Computed values

Calculations on Ti2InAlC (space group P4/mmm) (lattice fixed to that of Sc2InAlC) with PBEsol+DMFT yield a largest long-lived d-shell local moment in the paramagnetic state of 0.310 Bohr magnetons, a largest equal-time local magnetic moment of any d shell of 1.643 Bohr magnetons and a quasiparticle mass renormalization of 1.281.

With PBEsol, we obtain for NaLiBe2As2 (space group P-3m1) a harmonic average of the effective mass of holes over crystal directions of 0.351 m0, a shear modulus (VRH average) of 36.55 GPa, a polycrystalline Young's modulus (Hill) of 87.54 GPa, an elastic tensor component C11 of 174.9 GPa and an elastic tensor component C12 of 41.48 GPa.

With LDA, we obtain for Mg3CdO4 (space group Cmmm) a calculated E_g^dir of 2.545 eV.

With optB88-vdW, we obtain for CdIn2PbO6 (space group R-3) (remark: doubtful: it includes the strain energy of another functional's geometry) an E_form of -1.4 eV atom⁻¹.

With HSE06, we obtain for Sc2AsBi (space group P63/mmc) (pressure: 1.5 GPa) a calculated band-gap energy of 0.0 eV.

Calculations on SiGeO4 (space group P1) (+1% biaxial strain in the (100) plane) with r2SCANh yield a calculated E_g^dir of 6.149 eV.

With mBEEF, we obtain for Mg2SeTe (space group P3m1) (pressure: 4.5 GPa) an atomic volume of 27 Å3/atom.

With r²SCAN, we obtain for Ba2LaTaO6 (space group C2/m) a calculated band-gap energy of 4.1 eV.

Calculations on C2F4 (space group P21/c) (at 4 GPa) with r2SCAN+D3(BJ) yield an atomic volume of 10 Å3/atom.

Calculations on Mg5Se2Te3 (space group I-4m2) with PBEsol (remark: without LO-TO splitting) yield a top zone-centre optical mode of 296 cm^-1.

Calculations on Ga3Al2BP6 (space group P3m1) with BEEF-vdW yield a transverse wave speed c_T in a polycrystalline solid of 4.014 km/s and a Debye temperature (elastic) of 493.0 K.

With PBEsol, we obtain for wurtzite AlN (space group P63mc) (-1.5% biaxial strain in the (11-20) plane) a ΔE vs. the undeformed cell of 5.872 meV/atom and a mean biaxial stress (tension positive) of -5.862 GPa.

Calculations on Y4MoAl3 (space group I4/mmm) (on the lattice of Sc4MoAl3) with PBEsol yield a calculated band-gap energy of 0.0 eV.

Calculations on BaYCu2Ge2 (space group P-3m1) with MS2 yield a density of states within about 0.2 eV of the Fermi energy of 0.458 states/eV per atom.

Measurements on Al (phase not stated) find a band gap of 0 eV (a metal, no gap). Calculations on hcp Al (space group P63/mmc) with GW (G0W0@PBEsol) yield a calculated band-gap energy of 0.0 eV.

Calculations on In3Ga2AlN6 (space group P3m1) with PBEsol yield a shear modulus (VRH average) of 70.42 GPa, a polycrystalline Young's modulus (Hill) of 183.8 GPa, an elastic tensor component C11 of 253.5 GPa, an elastic tensor component C12 of 107.5 GPa and an elastic tensor component C13 of 97.42 GPa.

With LDA, we obtain for HfRuI6 (space group P-31m) (-0.75% isotropic strain within the (0001) plane) (remark: without LO-TO splitting) a top zone-centre optical mode of 215 cm^-1.

With r²SCAN, we obtain for Cr4N (space group Cmmm) an E_form of 0.1 eV atom⁻¹.

Calculations on HfZr2Cu (space group P4/mmm) (+1.6% (001) biaxial strain, out-of-plane dimension fixed) with PET-OMat-S (machine-learned potential) yield a ΔE vs. the undeformed cell of 7.363 meV/atom and a mean biaxial stress (tension positive) of 3.578 GPa.

With LDA, we obtain for CaMg2P2 (space group P-3m1) a harmonic average of the effective mass of holes over crystal directions of 0.334 m0.

With r²SCAN, we obtain for 2H-SiC (space group P63mc) (+0.75% biaxial strain in the (11-20) plane) an ε_⊥ (normal to the (11-20) plane) of -0.203 %.

Calculations on Sc3In2GaN6 (space group P2/m) with PBEsol yield an atomic volume of 11 Å3/atom.

Calculations on CaMgK2I6 (space group Pm) (lattice fixed to that of CaMgTl2I6) with r2SCAN+rVV10 (remark: without LO-TO splitting) yield a top zone-centre optical mode of 235 cm^-1.

With r²SCAN, we obtain for Ag3Au3H4F2 (space group Cm) an electron effective mass m* of 0.27 m0.